Computed values

Compound, Space group, Theory, Remark, Highest Γ-point phonon frequency [cm^-1]
Mo1 Ta2 W2, "Fmm2, #42", PET-MAD-S 1.6 (machine-learned potential), without LO-TO splitting, 197
Mo2 Si6 W1, "C222, #21", PBEsol, without LO-TO splitting, 421
Cd1 Pb1 Te2, "R-3m, #166", PBEsol, without LO-TO splitting, 114
AuInSn, R-3m, PBEsol, without LO-TO splitting, 129
Al1 O4 Sc1 Zn1, "R3m, #160", rigid-ion Morse (force field), without LO-TO splitting, 795
Mo4 Re1, "C2/m, #12", MACE-MPA-0 (machine-learned potential), without LO-TO splitting, 219
Ge4 Si2 Ta3, "C222, #21", PBEsol, without LO-TO splitting, 381
HfZrCN, Pmn21, PBE, without LO-TO splitting, 681
Cu3 In1 O2, "R-3m, #166", PBEsol, without LO-TO splitting, 610
Ga5As4Sb, R3m, PET-MAD-S 1.6+D3(BJ) (machine-learned potential), without LO-TO splitting, 277
TiMoC, P3m1, PBE, without LO-TO splitting, 647
As2 Co1 K1 Mn1, "I-4m2, #119", PBEsol, without LO-TO splitting, 311
Ge2 Mo1 Si2 Ti1, "C2, #5", PET-OMAD-S (machine-learned potential), without LO-TO splitting, 386
Cd1 Te5 Zn4, "R3m, #160", bond-order (force field), without LO-TO splitting, 236
Pb4SnS2Se3, R-3m, SevenNet-0 (machine-learned potential), without LO-TO splitting, 197
Ni2GaAs, Pmc21, MACE-MPA-0 (machine-learned potential), without LO-TO splitting, 232